Calculated properties

PET-OMat-S (machine-learned potential) run on Rh4Cu2In2BC (space group I4/mmm) finished: single-crystal elastic constant C44 = 21.52 GPa, ν_H = 0.364, longitudinal sound velocity v_l (polycrystalline) = 5.022 km/s, transverse acoustic velocity v_T in polycrystalline form = 2.320 km/s, elastic Debye temperature θ_D = 325.3 K
PET-OMat-S (machine-learned potential) run on La3CoGa5 (space group P-62m) finished: single-crystal elastic constant C44 = 52.75 GPa, ν_H = 0.291, longitudinal sound velocity v_l (polycrystalline) = 3.875 km/s, transverse acoustic velocity v_T in polycrystalline form = 2.105 km/s, elastic Debye temperature θ_D = 249.3 K
PET-OMat-S (machine-learned potential) run on SrMg2Au2Al2 (space group R-3m) finished: single-crystal elastic constant C44 = 20.14 GPa, ν_H = 0.291, longitudinal sound velocity v_l (polycrystalline) = 3.704 km/s, transverse acoustic velocity v_T in polycrystalline form = 2.010 km/s, elastic Debye temperature θ_D = 235.6 K
PET-OMat-S (machine-learned potential) run on Y2TiCu6 (space group P6/mmm) finished: single-crystal elastic constant C44 = 19.32 GPa, ν_H = 0.385, longitudinal sound velocity v_l (polycrystalline) = 4.086 km/s, transverse acoustic velocity v_T in polycrystalline form = 1.770 km/s, elastic Debye temperature θ_D = 233.4 K
PET-OMAD-S (machine-learned potential) run on Au4In (space group I4/m) finished: single-crystal elastic constant C44 = 21.96 GPa, ν_H = 0.435, longitudinal sound velocity v_l (polycrystalline) = 3.035 km/s, transverse acoustic velocity v_T in polycrystalline form = 1.027 km/s, elastic Debye temperature θ_D = 133.4 K
SevenNet-l3i5 (machine-learned potential) run on Yb2NiPdSb2 (space group P-4m2), keeping the Yb2PdPtSb2 lattice finished: single-crystal elastic constant C44 = 13.16 GPa, ν_H = 0.337, longitudinal sound velocity v_l (polycrystalline) = 3.008 km/s, transverse acoustic velocity v_T in polycrystalline form = 1.493 km/s, elastic Debye temperature θ_D = 172.3 K
MACE-MPA-0 (machine-learned potential) run on SmAuO2 (space group R-3m) finished: single-crystal elastic constant C44 = 15.27 GPa, ν_H = 0.371, longitudinal sound velocity v_l (polycrystalline) = 4.054 km/s, transverse acoustic velocity v_T in polycrystalline form = 1.837 km/s, elastic Debye temperature θ_D = 235.5 K
DFT (r2SCAN) run on Cs2IrF6 (space group P-3m1) finished: single-crystal elastic constant C44 = 11.68 GPa, largest local magnetic moment (spin contribution) = 0.608 Bohr magnetons, ν_H = 0.308, longitudinal sound velocity v_l (polycrystalline) = 2.680 km/s, transverse acoustic velocity v_T in polycrystalline form = 1.412 km/s, elastic Debye temperature θ_D = 177.1 K
DFT (r2SCAN) run on MgHf2C (space group R3m), keeping the MgTi2C lattice finished: single-crystal elastic constant C44 = -16.11 GPa
PET-OMat-S (machine-learned potential) run on Ta3Nb2CrC6 (space group P3m1) finished: single-crystal elastic constant C44 = 195.4 GPa, ν_H = 0.247, longitudinal sound velocity v_l (polycrystalline) = 6.773 km/s, transverse acoustic velocity v_T in polycrystalline form = 3.925 km/s, elastic Debye temperature θ_D = 584.8 K
MACE-MPA-0 (machine-learned potential) run on SrZnS2O8 (space group P-3) finished: single-crystal elastic constant C44 = 19.90 GPa, ν_H = 0.237, longitudinal sound velocity v_l (polycrystalline) = 4.311 km/s, transverse acoustic velocity v_T in polycrystalline form = 2.531 km/s, elastic Debye temperature θ_D = 353.1 K
PET-OMAD-S (machine-learned potential) run on W2MoGa2 (space group P4/mbm) finished: single-crystal elastic constant C44 = 147.1 GPa, ν_H = 0.305, longitudinal sound velocity v_l (polycrystalline) = 5.204 km/s, transverse acoustic velocity v_T in polycrystalline form = 2.757 km/s, elastic Debye temperature θ_D = 372.8 K
MACE-MPA-0 (machine-learned potential) run on Mn7CuN2 (space group P4/mmm) finished: single-crystal elastic constant C44 = 76.55 GPa, ν_H = 0.262, longitudinal sound velocity v_l (polycrystalline) = 6.122 km/s, transverse acoustic velocity v_T in polycrystalline form = 3.478 km/s, elastic Debye temperature θ_D = 521.8 K
MACE-MPA-0 (machine-learned potential) run on RuGe2 (space group P4/mmm) finished: single-crystal elastic constant C44 = 23.85 GPa, ν_H = 0.351, longitudinal sound velocity v_l (polycrystalline) = 5.012 km/s, transverse acoustic velocity v_T in polycrystalline form = 2.403 km/s, elastic Debye temperature θ_D = 317.9 K
PET-MAD-S 1.6 (machine-learned potential) run on ordered Mg0.8Zn0.2Te (space group R-3m) finished: single-crystal elastic constant C44 = 26.21 GPa, ν_H = 0.294, longitudinal sound velocity v_l (polycrystalline) = 3.882 km/s, transverse acoustic velocity v_T in polycrystalline form = 2.099 km/s, elastic Debye temperature θ_D = 235.7 K
SevenNet-0 (machine-learned potential) run on Ti2Ni4ZnAl (space group P-3m1), on the lattice of Hf2Ni4ZnAl finished: single-crystal elastic constant C44 = 26.07 GPa, ν_H = 0.367, longitudinal sound velocity v_l (polycrystalline) = 4.998 km/s, transverse acoustic velocity v_T in polycrystalline form = 2.293 km/s, elastic Debye temperature θ_D = 315.9 K
SevenNet-0 (machine-learned potential) run on BaNbP2O8 (space group P-3m1) finished: single-crystal elastic constant C44 = 16.71 GPa, ν_H = 0.376, longitudinal sound velocity v_l (polycrystalline) = 4.770 km/s, transverse acoustic velocity v_T in polycrystalline form = 2.127 km/s, elastic Debye temperature θ_D = 287.9 K
DFT (PBEsol) run on ordered In0.4Al0.6As0.2Sb0.8 (space group R3m) finished: single-crystal elastic constant C44 = 23.02 GPa, ν_H = 0.284, empirical-model Hv = 3.911 GPa, longitudinal sound velocity v_l (polycrystalline) = 4.214 km/s, transverse acoustic velocity v_T in polycrystalline form = 2.314 km/s, elastic Debye temperature θ_D = 247.3 K
SevenNet-l3i5 (machine-learned potential) run on Ba3InO4F (space group I4/mcm) finished: single-crystal elastic constant C44 = 16.20 GPa, ν_H = 0.345, longitudinal sound velocity v_l (polycrystalline) = 4.084 km/s, transverse acoustic velocity v_T in polycrystalline form = 1.986 km/s, elastic Debye temperature θ_D = 248.9 K
DFT (r2SCAN) run on LiScRhPt (space group F-43m) finished: single-crystal elastic constant C44 = 57.47 GPa, ν_H = 0.347, longitudinal sound velocity v_l (polycrystalline) = 4.432 km/s, transverse acoustic velocity v_T in polycrystalline form = 2.143 km/s, elastic Debye temperature θ_D = 291.4 K
SevenNet-l3i5 (machine-learned potential) run on ordered Ba0.5Sr0.5Sc2O4 (space group P-31m) finished: single-crystal elastic constant C44 = 29.41 GPa, ν_H = 0.365
PET-MAD-S 1.6 (machine-learned potential) run on ZrAgZn (space group P-62m) finished: single-crystal elastic constant C44 = 44.35 GPa, ν_H = 0.360, longitudinal sound velocity v_l (polycrystalline) = 4.383 km/s, transverse acoustic velocity v_T in polycrystalline form = 2.050 km/s, elastic Debye temperature θ_D = 261.1 K
EAM (force field) run on TaCu2Al5 (space group I4/mmm), P = 6 GPa finished: single-crystal elastic constant C44 = 63.75 GPa, ν_H = 0.375, longitudinal sound velocity v_l (polycrystalline) = 5.211 km/s, transverse acoustic velocity v_T in polycrystalline form = 2.330 km/s, elastic Debye temperature θ_D = 319.8 K
MACE-MPA-0 (machine-learned potential) run on Ag2PbMo2O8 (space group R-3m) finished: single-crystal elastic constant C44 = 8.89 GPa, ν_H = 0.402, longitudinal sound velocity v_l (polycrystalline) = 3.634 km/s, transverse acoustic velocity v_T in polycrystalline form = 1.471 km/s, elastic Debye temperature θ_D = 195.6 K